Relaxed structures from a DFT study of these cases:
- Ge on Ga's site with added H near the interface of Al2O3 on GaN(0001)
- Ge on Ga's site near the interface of Al2O3 on GaN(0001)

They can include metastable forms and reference structures, such as a clean host or a free molecule. Learned potentials proposed many of the starting structures, and made any amorphous part.

A periodic cell (Al52Ga74GeH5N75O79), relaxed in r2SCAN:
286
Lattice="11.4785 0 0 -0.4415 11.47 0 -0.3313 -0.3754 23.6772" pbc="T T T"
N 7.858 5.503 0.038
N 0.793 10.086 0.025
N 8.732 2.459 0.102
N 2.525 4.01 0.075
N 10.953 4.796 0.121
N 6.545 0.17 0.228
N 0.333 1.693 0.173
N 4.747 6.268 0.177
N 1.689 7.058 0.248
N 6.962 8.559 0.157
N 3.907 9.365 0.187
N 10.038 7.837 0.286
N 9.153 10.891 0.278
Ga 5.169 1.488 0.659
Ga 2.158 2.197 0.69
Ga 7.352 3.743 0.674
Ga 2.546 10.628 0.733
Ga 10.467 3.016 0.753
Ga 4.308 4.47 0.758
Ga 1.225 5.241 0.808
Ga 9.572 6.009 0.804
Ga 6.554 6.755 0.78
Ga 3.481 7.579 0.83
Ga 0.341 8.349 0.816
Ga 5.666 9.831 0.837
Ga 10.966 11.34 0.783
Ga 8.304 0.734 0.855
Ga 8.684 9.091 0.893
N 5.207 1.451 2.639
N 2.114 2.203 2.65
N 10.488 2.989 2.693
N 7.393 3.737 2.672
N 4.3 4.493 2.72
N 1.229 5.257 2.749
N 6.527 6.795 2.74
N 0.349 8.309 2.744
N 2.542 10.625 2.688
N 10.959 11.378 2.718
N 8.3 0.693 2.782
N 9.606 6.021 2.754
N 3.434 7.572 2.768
N 8.724 9.102 2.819
N 5.642 9.86 2.774
Ga 3.451 0.943 3.309
Ga 0.343 1.714 3.323
Ga 5.639 3.22 3.331
Ga 6.517 0.192 3.369
Ga 8.725 2.492 3.367
Ga 2.544 3.96 3.38
Ga 10.937 4.753 3.384
Ga 7.836 5.504 3.363
Ga 4.757 6.276 3.366
Ga 1.67 7.038 3.396
Ga 10.056 7.806 3.389
Ga 6.954 8.578 3.415
Ga 3.857 9.373 3.396
Ga 0.795 10.097 3.358
Ga 9.201 10.895 3.421
N 3.506 0.955 5.234
N 0.287 1.754 5.244
N 6.548 0.181 5.322
N 8.722 2.48 5.327
N 5.648 3.24 5.295
N 2.529 3.941 5.339
N 10.931 4.765 5.342
N 7.841 5.523 5.318
N 4.749 6.294 5.322
N 10.048 7.803 5.35
N 0.768 10.018 5.271
N 1.663 7.017 5.353
N 6.964 8.6 5.361
N 3.834 9.387 5.354
N 9.24 10.897 5.376
Ga 5.212 1.453 5.928
Ga 4.295 4.49 5.925
Ga 6.523 6.802 5.95
Ga 0.339 8.298 5.949
Ga 0.043 -0.05 5.995
Ga 8.319 0.678 5.961
Ga 2.076 2.089 5.996
Ga 10.49 2.977 5.957
Ga 7.399 3.744 5.953
Ga 1.228 5.229 5.984
Ga 9.601 6.026 5.965
Ga 3.424 7.584 5.951
Ga 8.753 9.114 5.974
Ga 5.615 9.881 5.959
Ga 2.455 10.711 5.978
H 1.665 0.432 6.619
N 8.296 0.662 7.926
N 5.161 1.437 7.891
N 10.521 2.934 7.937
N 7.412 3.735 7.91
N 4.316 4.512 7.876
N 9.614 6.023 7.924
N 6.541 6.811 7.9
N 3.426 7.564 7.909
N 8.755 9.084 7.934
N 5.62 9.881 7.916
N 2.102 2.248 7.994
N 1.207 5.278 7.968
N 0.357 8.372 7.963
N 2.501 10.573 8.009
N -0.518 11.312 8.04
Ga 8.738 2.447 8.544
Ga 5.627 3.226 8.504
Ga 4.772 6.291 8.49
Ga 6.967 8.611 8.516
Ga 6.505 0.202 8.558
Ga 3.407 0.948 8.593
Ga 0.363 1.675 8.642
Ga 2.576 4.007 8.561
Ga 10.904 4.738 8.579
Ga 7.84 5.525 8.559
Ga 1.687 7.053 8.584
Ga 10.044 7.788 8.595
Ga 3.878 9.331 8.566
Ge 0.788 10.086 8.621
Ga 9.16 10.861 8.609
N 5.627 3.252 10.435
N 4.78 6.321 10.416
N 6.478 0.25 10.511
N 3.395 0.927 10.55
N 8.738 2.451 10.485
N 2.603 3.99 10.526
N 7.812 5.533 10.524
N 10.065 7.755 10.546
N 6.983 8.664 10.452
N 3.857 9.365 10.504
N 0.795 10.022 10.527
N 0.341 1.636 10.64
N 10.873 4.742 10.559
N 1.693 7.035 10.567
N 9.197 10.884 10.555
Ga 1.22 5.217 11.014
Ga 7.388 3.718 11.051
Ga 4.38 4.56 11.079
Ga 6.508 6.867 11.075
Ga 3.491 7.579 11.104
Ga 8.759 9.105 11.109
Ga 5.635 9.923 11.076
Ga 8.264 0.676 11.193
Ga 5.142 1.525 11.18
Ga 2.122 2.223 11.206
Ga 10.469 2.93 11.152
Ga 2.556 10.616 11.205
Ga 9.53 6.013 11.281
Ga 0.328 8.219 11.261
Ga -0.532 11.286 11.3
H 8.287 0.627 12.726
O 1.096 5.03 12.844
O 6.579 7.386 12.839
O 7.314 3.369 12.876
O 4.782 4.786 12.92
O 3.876 7.505 12.903
O 9.072 8.954 12.931
O 5.333 10.002 12.889
O 4.774 1.948 12.955
O 1.834 2.454 13.043
O 10.394 3.003 13.088
O 9.035 6.129 13.139
O -0.231 10.681 13.065
O 2.551 10.823 13.082
O 0.228 7.851 13.161
Al 5.605 3.316 13.75
Al 8.135 7.665 13.673
Al 0.512 3.586 13.798
Al 5.292 8.386 13.816
Al 8.724 2.905 13.889
Al 4.029 6.063 13.929
Al 0.838 6.376 13.948
Al 4.158 10.9 13.949
Al 10.566 9.192 14.077
Al 1.131 11.134 14.299
Al 2.858 2.397 14.512
O 8.652 1.335 14.756
O -0.287 5.23 14.836
O 2.426 6.196 14.767
Al 9.343 5.736 14.921
O 6.963 8.624 14.857
O 5.537 0.475 15.014
O 4.119 3.606 14.995
O 4.244 9.424 14.979
O 5.081 6.86 15.07
O 9.656 7.627 15.105
O 3.051 0.734 15.202
O 0.412 0.782 15.154
O 6.651 2.981 15.229
O 8.974 4.019 15.187
O 0.706 9.623 15.228
O 9.44 10.249 15.21
Al 10.141 0.504 15.371
O 1.37 3.137 15.357
Al 7.024 1.178 15.595
O 7.529 5.948 15.647
Al 7.959 9.644 15.944
Al 6.501 7.322 16.133
Al 7.459 4.226 16.291
Al 4.503 0.844 16.505
Al 2.419 6.498 16.514
Al 0.63 1.975 16.629
Al -0.16 5.074 16.642
O 7.257 11.098 16.561
Al 4.341 3.968 16.726
Al 4.069 9.164 16.67
O 10.333 1.444 16.839
O 2.585 8.223 16.845
O 0.739 6.515 16.898
Al 0.972 9.102 16.89
O 9.725 5.83 16.959
Al 9.621 7.616 17.028
O 7.97 8.274 17.082
O 6.149 1.445 17.211
O 3.812 2.37 17.278
O 5.92 4.531 17.366
O 3.223 5.216 17.413
O 5.329 8.062 17.352
O 10.762 8.915 17.435
O -0.007 3.557 17.504
O 3.977 10.76 17.462
O 8.504 3.824 17.773
Al 9.565 2.465 18.024
Al 7.148 0.373 18.083
O 1.509 1.388 18.105
O 1.553 9.86 18.47
Al 9.056 5.365 18.698
O 8.497 1.197 18.755
Al 3.303 2.327 18.972
O 9.695 7.231 19
Al 5.07 7.683 19.067
Al 10.264 9.311 19.121
Al 1.529 -0.018 19.203
Al 5.889 4.646 19.199
O 2.132 3.681 19.343
O 8.673 10.129 19.348
O 5.905 10.802 19.254
O -0.634 11.027 19.31
Al 0.309 3.479 19.387
O 10.708 4.97 19.436
Al 2.927 5.324 19.377
O 4.644 6.017 19.413
O 3.744 8.819 19.418
Al 4.09 10.659 19.364
O 10.566 2.204 19.501
O 1.673 6.646 19.456
O 3.394 0.61 19.597
Al 1.942 8.451 19.648
Al 9.86 0.509 19.68
O 4.803 3.28 19.665
O 7.532 5.215 19.703
Al -0.197 6.674 19.815
O 6.497 8.098 19.938
Al 7.108 9.691 19.868
O 0.114 8.508 20.075
O 1.58 -0.278 21.131
O 6.726 2.094 21.33
O 0.533 3.638 21.307
O 3.044 5.141 21.301
O 3.976 10.623 21.321
O 9.315 0.634 21.409
O 3.398 2.293 21.543
O 5.801 4.78 21.527
O 2.04 8.653 21.467
Al 5.235 2.948 21.556
O 8.96 3.863 21.578
O 10.776 6.324 21.552
O 7.234 9.763 21.636
Al 3.163 0.462 21.674
Al 7.598 5.136 21.653
O 8.015 6.925 21.724
O 4.827 7.644 21.742
O 10.018 9.267 21.727
Al 0.474 9.594 21.761
Al 8.339 2.137 21.895
Al 2.231 3.65 21.869
Al 10.604 4.527 21.922
Al 6.627 8.073 21.895
Al 4.474 5.899 21.994
Al 3.663 9.006 22.013
Al 9.621 7.532 22.14
Al 8.758 10.482 22.141
H -0.019 1.297 22.829
H 6.258 -0.246 22.885
H 1.368 6.702 22.905
N 3.095 0.514 23.64
N 5.257 2.874 23.64

A periodic cell (Al52Ga74GeH5N75O79, charge +1, net moment 1 μB), relaxed in r2SCAN:
286
Lattice="11.4785 0 0 -0.4415 11.47 0 -0.3313 -0.3754 23.6772" pbc="T T T"
N 7.858 5.499 0.042
N 0.793 10.088 0.037
N 8.736 2.459 0.111
N 2.523 4.008 0.079
N 10.951 4.79 0.126
N 6.539 0.173 0.234
N 0.333 1.69 0.189
N 4.746 6.266 0.174
N 6.961 8.556 0.156
N 3.904 9.365 0.19
N 1.683 7.062 0.253
N 10.04 7.834 0.294
N 9.152 10.891 0.285
Ga 5.161 1.486 0.664
Ga 2.157 2.197 0.692
Ga 7.351 3.74 0.671
Ga 4.31 4.469 0.749
Ga 2.545 10.628 0.735
Ga 8.299 0.735 0.849
Ga 10.47 3.013 0.761
Ga 1.222 5.243 0.799
Ga 9.571 6.005 0.802
Ga 6.554 6.752 0.772
Ga 3.48 7.574 0.818
Ga 0.339 8.355 0.825
Ga 5.667 9.829 0.825
Ga 10.963 11.338 0.788
Ga 8.681 9.086 0.885
N 5.19 1.445 2.66
N 2.111 2.204 2.669
N 10.496 2.978 2.716
N 7.394 3.732 2.677
N 4.304 4.492 2.717
N 1.225 5.264 2.747
N 6.528 6.79 2.736
N 2.541 10.624 2.705
N 10.952 11.377 2.736
N 8.289 0.694 2.781
N 9.609 6.017 2.757
N 3.434 7.566 2.761
N 0.35 8.325 2.765
N 8.722 9.094 2.815
N 5.646 9.857 2.767
Ga 3.436 0.94 3.321
Ga 0.348 1.704 3.337
Ga 5.639 3.218 3.328
Ga 6.508 0.188 3.363
Ga 8.723 2.488 3.366
Ga 2.547 3.977 3.356
Ga 10.938 4.751 3.382
Ga 7.837 5.5 3.358
Ga 4.761 6.274 3.355
Ga 1.671 7.043 3.389
Ga 10.055 7.803 3.385
Ga 6.953 8.57 3.403
Ga 3.867 9.36 3.368
Ga 0.793 10.109 3.371
Ga 9.18 10.887 3.394
N 6.524 0.18 5.32
N 3.447 0.94 5.285
N 0.325 1.709 5.297
N 8.733 2.471 5.329
N 5.642 3.227 5.296
N 2.536 3.98 5.323
N 10.938 4.75 5.344
N 7.845 5.517 5.317
N 4.755 6.291 5.314
N 10.059 7.806 5.349
N 3.858 9.361 5.334
N 0.777 10.079 5.32
N 1.66 7.038 5.35
N 6.963 8.589 5.352
N 9.193 10.882 5.357
Ga 5.197 1.45 5.941
Ga 4.313 4.498 5.923
Ga 6.527 6.794 5.948
Ga 3.431 7.564 5.948
Ga 2.531 10.635 5.945
Ga -0.074 -0.084 5.962
Ga 8.291 0.683 5.959
Ga 2.1 2.196 5.962
Ga 10.496 2.969 5.973
Ga 7.403 3.739 5.951
Ga 1.22 5.254 5.984
Ga 9.605 6.02 5.963
Ga 0.34 8.313 5.959
Ga 8.74 9.091 5.971
Ga 5.632 9.872 5.955
H 1.669 0.462 6.777
N 8.298 0.663 7.919
N 5.165 1.438 7.894
N 10.52 2.936 7.943
N 7.413 3.734 7.906
N 4.313 4.51 7.87
N 9.614 6.023 7.919
N 6.54 6.811 7.896
N 3.424 7.567 7.902
N 8.757 9.085 7.926
N 5.619 9.883 7.908
N 2.096 2.221 7.958
N 1.207 5.274 7.962
N 0.357 8.369 7.962
N 2.484 10.593 7.968
N -0.495 11.321 7.996
Ga 8.734 2.449 8.55
Ga 5.631 3.231 8.507
Ga 4.773 6.293 8.492
Ga 6.966 8.611 8.52
Ga 6.509 0.201 8.562
Ga 3.424 0.952 8.602
Ga 2.575 4.003 8.553
Ga 10.901 4.742 8.587
Ga 7.84 5.525 8.562
Ga 1.69 7.049 8.588
Ga 10.04 7.784 8.598
Ga 3.879 9.334 8.556
Ge 0.786 10.076 8.62
Ga 9.161 10.862 8.599
Ga 0.351 1.685 8.654
N 5.627 3.252 10.432
N 4.777 6.321 10.413
N 6.981 8.668 10.45
N 6.482 0.251 10.507
N 3.396 0.928 10.543
N 8.738 2.45 10.485
N 2.6 3.982 10.51
N 7.811 5.534 10.522
N 10.064 7.755 10.542
N 3.851 9.371 10.486
N 0.795 10.025 10.514
N 9.208 10.883 10.535
N 0.342 1.635 10.634
N 10.872 4.744 10.558
N 1.694 7.034 10.562
Ga 1.22 5.215 11.015
Ga 7.389 3.719 11.054
Ga 4.379 4.559 11.079
Ga 6.506 6.869 11.08
Ga 3.49 7.583 11.101
Ga 8.759 9.107 11.109
Ga 5.632 9.926 11.078
Ga 8.27 0.673 11.192
Ga 5.148 1.525 11.181
Ga 2.124 2.221 11.212
Ga 10.468 2.932 11.159
Ga 2.555 10.617 11.206
Ga 9.528 6.015 11.288
Ga 0.326 8.215 11.263
Ga -0.531 11.285 11.304
H 8.307 0.595 12.722
O 1.104 5.029 12.84
O 6.577 7.396 12.837
O 4.772 1.943 12.95
O 7.313 3.361 12.872
O 4.78 4.785 12.916
O 3.877 7.514 12.895
O 9.071 8.955 12.926
O 5.316 10.015 12.884
O 1.835 2.453 13.039
O 10.395 3.006 13.086
O 9.033 6.131 13.137
O -0.23 10.677 13.058
O 2.542 10.82 13.071
O 0.229 7.846 13.153
Al 8.132 7.669 13.676
Al 5.604 3.311 13.753
Al 0.513 3.591 13.803
Al 5.288 8.402 13.819
Al 8.723 2.909 13.895
Al 4.036 6.072 13.923
Al 0.845 6.376 13.949
Al 4.143 10.921 13.958
Al 10.563 9.187 14.084
Al 1.129 11.124 14.301
Al 2.86 2.389 14.51
O 8.659 1.333 14.748
O -0.279 5.226 14.833
O 2.436 6.195 14.761
Al 9.347 5.74 14.923
O 6.962 8.633 14.854
O 5.55 0.481 15.014
O 4.125 3.596 14.99
O 4.241 9.437 14.978
O 5.082 6.872 15.065
O 9.656 7.631 15.099
O 3.071 0.716 15.181
O 0.421 0.774 15.162
O 6.661 2.983 15.224
O 8.977 4.025 15.186
O 0.702 9.608 15.221
O 9.441 10.252 15.207
Al 10.146 0.507 15.374
O 1.379 3.129 15.352
Al 7.036 1.181 15.598
O 7.53 5.955 15.643
Al 7.96 9.65 15.944
Al 6.502 7.328 16.132
Al 7.46 4.232 16.289
Al 4.518 0.845 16.506
Al 2.429 6.504 16.508
Al 0.634 1.983 16.634
Al -0.151 5.089 16.644
O 7.266 11.106 16.566
Al 4.338 3.967 16.722
Al 4.074 9.171 16.67
O 10.334 1.463 16.834
O 2.597 8.225 16.844
O 0.742 6.544 16.871
Al 0.971 9.079 16.886
O 9.731 5.834 16.955
Al 9.618 7.619 17.031
O 7.968 8.278 17.079
O 6.156 1.452 17.212
O 3.811 2.366 17.268
O 5.917 4.533 17.36
O 3.218 5.214 17.41
O 5.33 8.066 17.353
O 10.757 8.918 17.433
O 0.017 3.574 17.504
O 3.983 10.765 17.467
O 8.504 3.829 17.771
Al 9.556 2.465 18.028
Al 7.149 0.376 18.088
O 1.519 1.393 18.108
O 1.55 9.852 18.467
Al 9.055 5.367 18.699
O 8.497 1.197 18.763
Al 3.29 2.32 18.959
O 9.692 7.228 18.999
Al 5.069 7.683 19.067
Al 10.268 9.319 19.117
Al 1.533 -0.022 19.2
Al 5.886 4.643 19.191
O 5.907 10.803 19.259
O -0.631 11.033 19.307
Al 0.31 3.483 19.385
O 2.134 3.679 19.353
O 10.704 4.97 19.443
Al 2.924 5.325 19.376
O 4.643 6.016 19.415
O 3.744 8.82 19.428
O 8.679 10.131 19.362
Al 4.093 10.66 19.368
O 10.567 2.208 19.497
O 1.666 6.646 19.451
O 3.392 0.607 19.603
Al 1.94 8.451 19.65
Al 9.864 0.513 19.686
O 4.802 3.275 19.661
O 7.528 5.212 19.704
Al -0.202 6.675 19.82
O 6.496 8.099 19.941
Al 7.111 9.692 19.871
O 0.108 8.51 20.08
O 1.578 -0.28 21.137
O 6.725 2.087 21.343
O 0.531 3.632 21.312
O 3.039 5.143 21.304
O 3.976 10.625 21.33
O 9.323 0.636 21.417
Al 5.233 2.942 21.546
O 5.799 4.773 21.533
O 2.035 8.649 21.473
O 3.402 2.291 21.555
O 8.957 3.861 21.581
Al 7.596 5.133 21.646
O 10.778 6.323 21.56
O 7.236 9.762 21.642
Al 3.162 0.461 21.673
O 8.016 6.922 21.729
O 4.827 7.643 21.747
O 10.022 9.266 21.745
Al 0.472 9.593 21.762
Al 8.34 2.136 21.897
Al 2.231 3.647 21.863
Al 10.602 4.524 21.919
Al 6.627 8.071 21.89
Al 4.473 5.898 21.986
Al 3.661 9.004 22.009
Al 9.622 7.529 22.144
Al 8.76 10.482 22.142
H -0.02 1.295 22.845
H 6.246 -0.235 22.889
H 1.353 6.712 22.909
N 3.091 0.513 23.651
N 5.258 2.868 23.651

A periodic cell (Al52Ga74GeH5N75O79, charge +2), relaxed in r2SCAN:
286
Lattice="11.4785 0 0 -0.4415 11.47 0 -0.3313 -0.3754 23.6772" pbc="T T T"
N 7.859 5.496 0.04
N 0.793 10.08 0.028
N 8.736 2.454 0.101
N 2.526 4.002 0.09
N 10.945 4.79 0.106
N 6.548 0.165 0.221
N 0.342 1.688 0.208
N 4.753 6.267 0.158
N 1.687 7.068 0.239
N 6.965 8.552 0.152
N 3.911 9.358 0.179
N 10.043 7.832 0.295
N 9.153 10.885 0.278
Ga 5.179 1.482 0.635
Ga 2.166 2.194 0.692
Ga 10.464 3.019 0.736
Ga 7.357 3.738 0.659
Ga 4.329 4.471 0.717
Ga 2.545 10.608 0.71
Ga 8.305 0.731 0.839
Ga 1.212 5.255 0.762
Ga 9.571 6.005 0.791
Ga 6.558 6.75 0.761
Ga 3.486 7.569 0.802
Ga 0.34 8.352 0.82
Ga 5.672 9.824 0.814
Ga 10.963 11.322 0.767
Ga 8.683 9.082 0.879
N 5.218 1.441 2.638
N 2.119 2.202 2.74
N 10.488 2.984 2.7
N 7.399 3.729 2.672
N 4.335 4.499 2.687
N 1.211 5.286 2.715
N 6.537 6.788 2.73
N 2.541 10.593 2.686
N 10.949 11.356 2.722
N 8.299 0.69 2.776
N 9.613 6.015 2.752
N 3.439 7.555 2.752
N 0.352 8.331 2.766
N 8.725 9.088 2.811
N 5.651 9.853 2.761
Ga 3.496 0.878 3.24
Ga 0.287 1.679 3.271
Ga 5.65 3.214 3.316
Ga 2.571 4.058 3.258
Ga 4.777 6.279 3.346
Ga 6.526 0.177 3.357
Ga 8.719 2.486 3.362
Ga 10.938 4.753 3.373
Ga 7.842 5.498 3.352
Ga 1.672 7.055 3.381
Ga 10.057 7.799 3.381
Ga 6.959 8.565 3.397
Ga 3.879 9.341 3.359
Ga 0.796 10.107 3.378
Ga 9.176 10.874 3.391
N 6.526 0.177 5.316
N 3.467 0.892 5.25
N 0.333 1.679 5.287
Ga 2.141 2.21 5.3
N 8.75 2.464 5.329
N 5.644 3.216 5.287
N 2.557 4.032 5.259
N 10.947 4.737 5.338
N 7.852 5.511 5.312
N 4.763 6.286 5.308
N 1.662 7.04 5.345
N 10.067 7.802 5.346
N 6.968 8.585 5.347
N 3.864 9.352 5.326
N 0.786 10.105 5.339
N 9.198 10.879 5.355
Ga 5.207 1.446 5.944
Ga 7.412 3.733 5.949
Ga 4.334 4.499 5.921
Ga 6.535 6.79 5.947
Ga 3.437 7.556 5.946
Ga 8.294 0.678 5.96
Ga 10.508 2.964 5.986
Ga 1.214 5.262 5.984
Ga 9.61 6.015 5.962
Ga 0.343 8.319 5.962
Ga 8.743 9.083 5.969
Ga 5.639 9.865 5.953
Ga 2.54 10.61 5.951
Ga -0.522 11.372 5.978
H 1.84 2.109 7.213
N 8.3 0.657 7.917
N 5.155 1.431 7.893
N 7.407 3.728 7.902
N 4.301 4.498 7.865
N 9.617 6.013 7.918
N 6.539 6.804 7.892
N 3.421 7.563 7.897
N 8.758 9.078 7.922
N 5.615 9.878 7.903
N 2.471 10.608 7.944
N 10.523 2.922 7.953
N 1.208 5.263 7.957
N 0.357 8.37 7.961
N -0.478 11.332 7.983
N 2.056 2.187 8.199
Ga 5.628 3.225 8.513
Ga 4.773 6.29 8.494
Ga 6.963 8.605 8.52
Ga 6.513 0.191 8.564
Ga 3.453 0.902 8.647
Ga 8.722 2.445 8.557
Ga 2.577 4.03 8.594
Ga 10.899 4.734 8.601
Ga 7.84 5.52 8.565
Ga 1.687 7.048 8.592
Ga 10.04 7.777 8.602
Ga 3.872 9.332 8.552
Ge 0.785 10.077 8.623
Ga 9.163 10.85 8.596
Ga 0.261 1.646 8.77
N 5.623 3.247 10.433
N 4.775 6.313 10.412
N 6.978 8.663 10.447
N 6.482 0.244 10.504
N 8.735 2.445 10.489
N 2.598 3.978 10.533
N 7.81 5.529 10.522
N 10.062 7.749 10.542
N 3.843 9.367 10.478
N 0.792 10.025 10.516
N 9.21 10.874 10.529
N 3.399 0.916 10.571
N 10.871 4.735 10.567
N 1.69 7.028 10.56
N 0.32 1.623 10.707
Ga 1.216 5.213 11.035
Ga 7.385 3.716 11.061
Ga 4.381 4.554 11.095
Ga 6.504 6.863 11.083
Ga 3.489 7.577 11.103
Ga 8.755 9.099 11.112
Ga 5.628 9.919 11.079
Ga 8.27 0.664 11.195
Ga 5.157 1.518 11.195
Ga 2.125 2.212 11.246
Ga 10.45 2.937 11.201
Ga 2.552 10.603 11.228
Ga 9.524 6.013 11.298
Ga 0.322 8.209 11.269
Ga -0.544 11.266 11.338
H 8.313 0.579 12.724
O 6.577 7.396 12.836
O 7.312 3.36 12.875
O 4.784 4.783 12.923
O 1.099 5.031 12.853
O 3.875 7.509 12.894
O 9.071 8.951 12.927
O 5.309 10.011 12.881
O 4.784 1.937 12.953
O 1.833 2.459 13.063
O 10.384 3.014 13.111
O 9.03 6.127 13.142
O -0.232 10.666 13.077
O 2.538 10.812 13.085
O 0.228 7.842 13.154
Al 8.13 7.668 13.681
Al 5.603 3.307 13.762
Al 0.504 3.599 13.825
Al 5.287 8.399 13.823
Al 8.708 2.909 13.918
Al 4.035 6.07 13.929
Al 0.845 6.38 13.962
Al 4.143 10.918 13.964
Al 10.56 9.179 14.098
Al 1.129 11.118 14.322
Al 2.846 2.39 14.542
O 8.656 1.326 14.752
O -0.281 5.225 14.841
O 2.437 6.193 14.768
Al 9.345 5.738 14.931
O 6.962 8.632 14.857
O 5.548 0.478 15.018
O 4.124 3.593 14.996
O 4.241 9.434 14.981
O 5.084 6.871 15.066
O 9.657 7.627 15.102
O 3.066 0.712 15.191
O 0.42 0.77 15.178
O 6.669 2.981 15.225
O 8.979 4.025 15.204
O 0.701 9.598 15.23
O 9.438 10.248 15.214
Al 10.143 0.503 15.384
O 1.369 3.133 15.374
Al 7.034 1.175 15.605
O 7.531 5.954 15.647
Al 7.956 9.65 15.951
Al 6.501 7.327 16.137
Al 7.459 4.233 16.299
Al 4.517 0.841 16.51
Al 2.431 6.501 16.515
Al 0.624 1.983 16.648
O 7.263 11.106 16.573
Al 4.337 3.965 16.728
Al -0.151 5.088 16.651
Al 4.074 9.168 16.673
O 10.328 1.465 16.842
O 0.742 6.545 16.873
O 2.599 8.221 16.855
Al 0.97 9.069 16.894
O 9.731 5.834 16.967
Al 9.615 7.617 17.036
O 7.966 8.276 17.084
O 6.152 1.453 17.216
O 3.805 2.363 17.264
O 5.915 4.534 17.363
O 3.216 5.209 17.419
O 5.329 8.061 17.357
O 10.756 8.914 17.439
O 0.011 3.577 17.519
O 3.982 10.762 17.471
O 8.499 3.83 17.783
Al 9.547 2.466 18.038
Al 7.143 0.378 18.094
O 1.519 1.398 18.123
O 1.552 9.85 18.471
Al 9.053 5.368 18.707
O 8.492 1.196 18.771
Al 3.273 2.312 18.949
O 9.693 7.225 19.01
Al 5.07 7.68 19.071
Al 10.268 9.316 19.12
Al 1.532 -0.026 19.205
Al 5.882 4.639 19.193
O 5.905 10.801 19.262
O -0.63 11.029 19.309
Al 0.307 3.474 19.392
O 2.129 3.675 19.365
Al 2.92 5.32 19.378
O 4.639 6.014 19.43
O 3.747 8.818 19.44
O 8.68 10.13 19.368
Al 4.093 10.659 19.369
O 10.563 2.203 19.504
O 10.695 4.961 19.475
O 1.664 6.642 19.452
O 3.389 0.605 19.609
Al 1.942 8.447 19.649
Al 9.863 0.508 19.685
O 4.793 3.271 19.658
O 7.522 5.215 19.705
Al -0.201 6.674 19.826
O 6.502 8.092 19.938
Al 7.109 9.688 19.867
O 0.11 8.511 20.083
O 1.576 -0.283 21.143
O 6.721 2.072 21.334
O 0.53 3.616 21.322
O 3.033 5.139 21.31
O 3.978 10.628 21.336
O 9.326 0.633 21.418
Al 5.233 2.934 21.527
O 5.8 4.763 21.529
O 2.037 8.643 21.473
O 3.404 2.285 21.567
O 8.949 3.855 21.575
Al 7.594 5.13 21.637
O 10.787 6.327 21.567
O 7.232 9.759 21.64
Al 3.161 0.459 21.665
O 8.019 6.916 21.732
O 4.834 7.641 21.743
O 10.021 9.262 21.745
Al 0.47 9.584 21.75
Al 8.338 2.129 21.882
Al 2.231 3.639 21.858
Al 10.596 4.523 21.889
Al 6.631 8.067 21.882
Al 4.477 5.896 21.965
Al 3.667 9 21.994
Al 9.624 7.527 22.142
Al 8.758 10.476 22.131
H 6.262 -0.25 22.877
H 0.006 1.296 22.861
H 1.355 6.734 22.896
N 5.268 2.863 23.639
N 3.092 0.51 23.665
